DFT results

crystal; symmetry; method; energy offset between the first and second valence bands [eV]
Ca₂ScTaN₄; P2/m, #10; r2SCAN; 0.08
Li₃Cu₃Ta₂S₈; I222, #23; r2SCAN; 0.09
SrMg₃(CO₃)₄; R32, #155; r2SCAN; 0.41
Rb₂Pt(CO₃)₂; C2/m, #12; r2SCAN; 0.52